Computed values

formula & space group & case & functional & remark & result \\
\hline
Al$_6$NbTa & C2/m & - & PET-OMat-S (machine-learned potential) & - & Hill shear modulus 91.82 GPa; Hill Young's modulus E$_H$ 221.8 GPa \\
Ge$_8$SnSi & Cm & - & DFT-PBEsol & - & density 5.131 g cm⁻³; avg. NN distance r$_{NN}$ 2.452 angstrom; length of lattice vector a 21.06 angstrom; unit-cell edge length b 4.053 angstrom; c-axis length 5.734 angstrom; ∠(a, c) of the conventional cell 105.8 deg \\
Ag$_5$Mg$_3$ & C222 & - & DFT-PBE & - & N(E) within ~0.4 eV of E$_F$ 0.286 states/eV per atom \\
Hf$_4$S$_3$Se$_5$ & Cm & isolated sheet, 2 layers & HSE06@PBE & - & electron affinity χ 4.72 eV \\
Hf2ReZn & Fm-3m & (110) surface, 4.6 Å film & DFT-PBEsol & - & N(E) within ~0.2 eV of E$_F$ 1.011 states/eV per atom \\
ThCu2 & P6/mmm & Co substituting for Cu, 8.33% Co & DFT-r2SCAN & - & N(E) within ~0.4 eV of E$_F$ 0.693 states/eV per atom \\
CaMn5S6 & C2/m & - & SevenNet-l3i5 (machine-learned potential) & not the ground state & cell volume per atom 18.3 A^3/atom \\
ZrTiN2 & R-3m & (10-10) surface, 4.5 Å film & DFT (LDA) & - & N(E) within ~0.2 eV of E$_F$ 0.540 states/eV per atom \\
β-silicon nitride & P6$_3$/m & point defect S$_{N}$ (site 2 of 2), 1 in 16 & DFT-PBE & - & length of lattice vector a 7.773 angstrom; c-axis length 2.982 angstrom; ⟨d$_{NN}$⟩ (dopant site, 3-fold coordination) 2.140 angstrom; volume change per atom 4.952 % \\
HfZr2TaS8 & - & Y substituting for Zr (site 1 of 2) in a sheet, 1 in 4 & PET-OMAD-S (machine-learned potential) & - & substitution energy -0.47 eV \\
SnGeSb$_4$Se$_8$ & - & isolated sheet & DFT (LDA) & doubtful & electron affinity χ 5.43 eV \\
InScN$_2$ & P$\bar{1}$ & neutral point defect V$_{Sc}$ (site 1 of 2), 24-atom cell, from the pure elements & PET-OMat-S (machine-learned potential) & - & formation enthalpy 8.47 eV \\
VTi$_2$N$_3$ & I4/mmm & (001) facet, 18.8 Å film & DFT-PBEsol & - & E$_{vac}$ − E$_F$ 3.18 eV \\
HfTiN2 & P4/nmm & C substituting for N (next to 5 Hf and 1 Ti), 25% C & revTPSS & - & N(E) within ~0.4 eV of E$_F$ 0.343 states/eV per atom \\
Al$_3$GaAs$_3$Sb & Cm & - & DFT (LDA) & - & length of lattice vector a 13.49 angstrom; unit-cell edge length b 4.071 angstrom; c-axis length 7.046 angstrom; density 4.335 g cm⁻³; avg. NN distance r$_{NN}$ 2.458 angstrom; ∠(a, c) of the conventional cell 100.1 deg \\
wurtzite silicon carbide & - & (10$\bar{1}$0) facet, 16.0 Å film, hydrogen-capped & DFT-r2SCAN & - & ionization energy 5.10 eV \\
MoTi & Cmmm & (010) facet, 7.0 Å film & r2SCAN+SOC & - & N(E) within ~0.2 eV of E$_F$ 1.165 states/eV per atom \\
Zn$_4$CdSTe$_4$ & Imm2 & - & DFT-PBE & - & ΔH$_f$ -0.50 eV atom⁻¹ \\
TaW & Cmme & (010) surface, 6.9 Å film & DFT-r2SCAN & - & E$_{vac}$ − E$_F$ 4.88 eV \\
Al$_5$PAs$_4$ & P1 & neutral point defect V$_{Al}$ (site 3 of 5), 30-atom cell & PBE+rVV10L & doubtful: the moment doesn't fit the electron count, so bands are partly filled on this k-mesh & net spin magnetisation per cell 1.13 Bohr magnetons; maximum atom-resolved spin moment 0.184 Bohr magnetons \\
Heusler Zn$_2$AgAu & - & (110) facet, 8.8 Å film & PET-OMAD-S (machine-learned potential) & - & surface energy per unit area 0.96 J m⁻² \\
MgZnO2 & P4/mmm & - & DFT-HSE06 & doubtful: it includes the strain energy of another functional's geometry & excess enthalpy over a mechanical mixture of Fm$\bar{3}$m MgO and Fm$\bar{3}$m ZnO -3.060 meV per atom \\
Ti$_5$ZrN$_6$ & C2/m & (100) facet, 12.8 Å film & PET-OMat-S (machine-learned potential) & - & surface energy per unit area 1.35 J m⁻² \\
MoWSe$_3$Te & P3m1 & neutral point defect V$_{Se}$ (site 3 of 3), 24-atom cell & PBE+D3(BJ) & - & average outward relaxation of the first-neighbor shell around the defect -0.076 angstrom; maximum host-atom displacement 0.090 angstrom \\